{"compound": "Mg₄TiN₄", "space_group": "P1̄, No. 2", "method": "DFT-r2SCAN", "net magnetic moment μ [Bohr magnetons per atom]": 0.00}
{"compound": "perovskite HoVO₃", "method": "r2SCAN+U", "compression modulus [GPa]": 206}
{"compound": "FeNb₂O₆ (iron(II) niobate)", "space_group": "Pbcn, No. 60", "method": "r2SCAN+U", "density ρ [g/cc]": 5.39, "formation energy with respect to competing phases [meV/atom]": -56}
{"compound": "Hg₃Ti₂O₇", "space_group": "Cmc2₁, No. 36", "method": "DFT-HSE06", "calculated energy band gap [eV]": 2.15}
{"compound": "SrGe(BO₃)₂", "space_group": "R3̄, No. 148", "method": "DFT-r2SCAN", "compression modulus [GPa]": 132}
{"compound": "Nb3W5", "space_group": "Im-3m", "method": "DFT-r2SCAN", "net magnetic moment μ [Bohr magnetons per atom]": 0.00}
{"compound": "KBaCu₂Te₄ (101)", "space_group": "I4mm, No. 107", "method": "DFT-PBEsol", "remark": "perhaps lowered by a distortion", "surface energy σ [J m⁻²]": 0.35}
{"compound": "TiW₃P₄", "space_group": "P6̄m2, No. 187", "system": "spin-orbit: if heavy", "method": "Eliashberg theory (on r2SCAN's linear response, with PBEsol's spin-orbit correction)", "isotropic Eliashberg Tc [K]": 0.0, "superconducting transition temperature from anisotropic Eliashberg theory in r2SCAN, including any correction for spin-orbit coupling [K]": 0.0, "electron-phonon coupling strength": 0.21, "ω_log (r2SCAN, with any SOC correction) [meV]": 25.2, "Sommerfeld constant from r2SCAN with any spin-orbit coupling correction included [mJ/(mol K²)]": 7.23, "electron–phonon coupling constant times mean square phonon energy (r2SCAN, including any spin–orbit correction) [meV²]": 231}
{"compound": "YSc₂Zn₉", "space_group": "R3̄m, No. 166", "method": "DFT-r2SCAN", "phonon-limited resistivity at 300 K along the most conductive direction (r2SCAN, with any spin-orbit correction) [μΩ·cm]": 22.18}
{"compound": "Ag₂HgSnTe₄", "space_group": "I4̄, No. 82", "method": "DFT-r2SCAN", "density ρ [g/cc]": 6.38, "formation energy with respect to competing phases [meV/atom]": -13, "cohesive energy (E_coh) [eV atom⁻¹]": 2.50}
{"compound": "Cu₂MoO₄", "space_group": "Fddd, No. 70", "method": "r2SCAN+U", "V/N [Å^3/atom]": 16.2}
{"compound": "Cu₂ZnGeTe₂S₂", "space_group": "C2, No. 5", "method": "r2SCAN+rVV10", "density ρ [g/cc]": 5.46, "formation energy with respect to competing phases [meV/atom]": 56, "cohesive energy (E_coh) [eV atom⁻¹]": 3.48}
{"compound": "BaAl2Te4", "space_group": "P4/nbm", "method": "ensemble Monte Carlo (on r2SCAN's valleys corrected by HSE06)", "(v_peak − vd(2E_peak))/v_peak for electrons [%]": 22, "peak drift velocity vp of electrons [10⁷ cm/s]": 0.94, "field strength at which the electron drift velocity rises to 90% of its maximum [kV/cm]": 51, "μe along the field (Monte Carlo) [cm²/Vs]": 200, "field E_peak of maximum electron drift velocity [kV/cm]": 73, "average carrier energy for electrons under a 100 kV/cm applied field [eV]": 0.316}
{"compound": "In₄Sb₂S₉", "space_group": "P3̄c1, No. 165", "method": "DFT-r2SCAN", "density ρ [g/cc]": 4.68, "formation energy with respect to competing phases [meV/atom]": 82, "cohesive energy (E_coh) [eV atom⁻¹]": 3.29}
{"compound": "Nb₄NiGe (332)", "space_group": "P4/mcc, No. 124", "system": "no spin", "method": "DFT-r2SCAN", "surface energy σ [J m⁻²]": 2.40}
{"compound": "Zr₃Sn₄Sb₂", "space_group": "C222, No. 21", "method": "DFT-r2SCAN", "density ρ [g/cc]": 8.04, "formation energy with respect to competing phases [meV/atom]": 20, "cohesive energy (E_coh) [eV atom⁻¹]": 4.40, "electronic DOS g(EF) [per eV per atom]": 0.30}